CdAlAsSe (R3m), (11-20) surface plane, 6.2 Å thick film by LAK => calculated lowest direct band-gap energy E_dir 1.476 eV
MnFe6PtNi8 (I4mm), substitutional cobalt on the iron site (Co_Fe) (site 3 of 6), x_Co = 8.33% by PBEsol => lattice constant a 3.531 Å, lattice parameter c 28.47 Å, mean dopant-site bond length (CN = 12) 2.479 Å, relative change in volume per atom -0.303 %
AuGaTe2 (Ibam), two-dimensional (2D) nanosheet, 1L by rev-vdW-DF2 => formation enthalpy -0.05 eV/atom
HfAlC2 (P4/mmm), neutral C vacancy (next to 4 Al and 2 Hf), 32-atom cell by MS-PBEl => DOS near E_F (about ±0.4 eV) 0.346 states/eV per atom
YIr2P2, slab model of the (100) surface, ≈8-Å-thick layer with the outermost Ir substituted by Co, indices in the ordered crystal's lattice basis by PBEsol+DMFT => largest paramagnetic-state d-shell local moment at long times 0.222 Bohr magnetons, instantaneous d-shell moment (maximum over sites) 1.408 Bohr magnetons, m*/m_band 1.123
W2Mo3S6Se4 (Cm), two-dimensional (2D) nanosheet, 1L by rVV10 => electron band mass 0.52 m_e
zinc-blende ZnS (F-43m), Te substituting for S, 1 in 16 by r²SCAN => lattice constant a 5.434 Å, mean dopant-site bond length (CN = 4) 2.566 Å, relative change in volume per atom 2.523 %
LaPdGeN (P4/nmm), substitutional oxygen on the nitrogen site (O_N), 1/8 substitution by PBEsol => substitution energy E_sub -2.32 eV
chalcopyrite LiAlTe2, (110) surface plane, 15.7 Å thick film by LAK => ionization energy 5.91 eV
Cd3Zn4Se7 (R3), neutral zinc vacancy (V_Zn) (site 2 of 2), 42 atoms per supercell by AM05 => calculated maximum gap around the Fermi energy 0.966 eV, calculated E_LUMO − E_HOMO 0.000 eV
ZrTeSe4 (C2/m), neutral zirconium vacancy (V_Zr), 36 atoms per supercell by HSE12 (remark: doubtful: the cell, or its vacuum, may be too small for this result) => calculated maximum gap around the Fermi energy 0.946 eV, calculated E_LUMO − E_HOMO 0.946 eV
P2S3 (Pnma) by rev-vdW-DF2 => formation enthalpy -0.15 eV/atom; vs measured: P2S3 (phase not stated): formation enthalpy -19.2 kcal/mol (298 K)